Computed values

r2SCAN shifted to the HSE06 gap gives monoclinic PbMgCd2F8 [P2/m] a RI at 589 nm (vibration direction 40° from a) of 1.60, an index of refraction at 589 nm for light polarized 39° from the c-axis of 1.61 and a n (E ∥ b, λ = 589 nm) of 1.63.
r2SCAN shifted to the HSE06 gap predicts that rhombohedral ZnB9N [R-3m] has an ordinary-ray index of refraction at a wavelength of 589 nm of 3.01 and a refractive index along the c axis at 589 nm of 3.27.
r2SCAN shifted to the HSE06 gap gives langasite-type Ba3Zn3(TeO6)(PO4)2 an ordinary-ray index of refraction at a wavelength of 589 nm of 1.76 and a refractive index along the c axis at 589 nm of 1.77.
r2SCAN shifted to the HSE06 gap gives orthorhombic Tl2PO3 [Pbca] a refractive index na at 589 nm of 2.24, a n (E ∥ b, λ = 589 nm) of 2.22 and a refractive index along the c axis at 589 nm of 2.17.